- Hf2TaS4Te2 (P3m1), Sb substituting for Ta, 1 in 4: rVV10 a-axis lattice constant 3.755 Å, length of lattice vector c 18.52 Å, mean dopant–neighbour distance over the 3 closest atoms 2.730 Å, relative change in volume per atom 3.162 %
- AgCa2CoCuO2S2 (I-4m2, #119): r2SCAN degree of spin polarisation around EF -59.61 %
- Ag4Mg8Pd2SiSn (C2/m, #12): r2SCAN computed bandgap 0.00 eV
- fluorite-type NiSi2, platinum replacing silicon, 1-in-32 replacement: sX-LDA (remark: doubtful) DOS near EF (about ±0.4 eV) 0.216 states/eV per atom
- CuRh2Si (P4/mmm, #123), gallium replacing silicon, 1-in-8 replacement: HSEsol DOS near EF (about ±0.4 eV) 0.301 states/eV per atom
- Ca2InPt2 (C2/c, #15), (010) surface plane, slab thickness = 11.3 Å: HSE06 (remark: doubtful: it includes the strain energy of another functional's geometry) surface formation energy 0.93 J m-2
- AlCu2InS2Se2 (C2, #5), (100) surface plane, slab thickness = 8.3 Å: HSE06 computed bandgap 2.00 eV
- Cl6InNiRb (P312, #149): HSE06 maximum spin magnetic moment on a single atom 1.709 Bohr magnetons
- MgN2Ta (I41/amd, #141), (101) surface plane, slab thickness = 11.5 Å: r2SCAN+SOC surface formation energy 2.49 J m-2
- ordered Ge0.75Si0.25 (P-1, #2), neutral missing germanium atom (site 2 of 6), Si-rich limit, 32-atom supercell: MACE-MPA-0 (machine-learned potential) defect formation enthalpy ΔHf 1.80 eV
- Cu2Se2SiTe2Zn (Fmm2, #42), neutral missing selenium atom, 32-atom supercell, elemental reference states: PET-OMAD-S (machine-learned potential) defect formation enthalpy ΔHf 2.46 eV
- Cr4AgZnTe4Se4 (Imm2): PET-OMat-S (machine-learned potential) E_f -0.37 eV atom⁻¹